DFT results

MgAl2Se4, In substituting for Al in a sheet, 1 in 8
functional: mBEEF
EA: 3.8 eV

Ti$_{2}$PdGe$_{2}$(100) slab in #127, 12.8 Å slab
functional: GGA-PBEsol
electron work function: 3.8 eV

Sc4ZrPd5 in P4/mmm, Mg substituting for Sc (site 2 of 2), 25% Mg
functional: r2SCAN+SOC
D(E) averaged from about 0.4 eV below to about 0.4 eV above E$_{F}$: 0.656 states/eV per atom

SrNbIr in P4/nmm, Zr substituting for Nb, 1 in 8
functional: r²SCAN
cell parameter a: 4.576 Å
unit-cell edge length c: 7.335 Å
mean dopant-site bond length (CN = 4): 2.650 Å
atomic volume change ΔΩ/Ω$_{0}$: 0.510 %

InGeTe$_{3}$ in #11
functional: HSE
calculated VBM–CBM gap: 0.0 eV

ordered GaTe$_{0.125}$Se$_{0.375}$S$_{0.5}$ in #8, As incorporated on the Se sublattice (site 3 of 3), 16.7% As-doped
functional: rVV10
calculated largest eigenvalue gap in the neighborhood of the Fermi level: 0.462 eV
calculated HOMO-LUMO energy gap ΔE$_{HL}$: 0.000 eV

CaHI, sheet
functional: HSE12
valence band maximum below the vacuum level: 7.4 eV

BiLa$_{6}$As$_{3}$Te$_{2}$ in #2, Lu incorporated on the La sublattice (next to 3 As, 2 Bi and 1 Te), sublattice concentration 1/18
functional: r²SCAN
substitution energy: 0.8 eV

Ga$_{2}$MgGeN$_{4}$ in #38
functional: HSE
E$_{onset}$ (α = 10 μm⁻¹): 4.287 eV
reflectance (589 nm): 15.68 %
real refractive index (589 nm): 2.308
optical extinction coefficient at a wavelength of 589 nm: 0.068
real refractive index (193 nm): 2.630
optical extinction coefficient at a wavelength of 193 nm: 0.499

Bi$_{2}$Si$_{3}$S$_{9}$ in #176
functional: HSE
ΔE$_{f}$: -0.5 eV atom⁻¹

GdTl9Te6 in I4/m, Hg substituting for Tl (9-fold site), 1 in 18
functional: r²SCAN
substitution energy: 0.9 eV

Al$_{2}$Ga$_{2}$NP$_{3}$(11-20) slab in #156, 3.7 Å slab
functional: HSE12
remark: doubtful: it includes the strain energy of another functional's geometry
E$_{surf}$: 0.4 J m-2